compound; space group; method; energy of mixing from Ba2Ag2SeTeF2 and Ca2Ag2SeTeF2 in the P4mm structure [meV/atom]
BaCa₃Ag₄Se₂Te₂F₄; I4mm, no. 107; HSE06; 9.513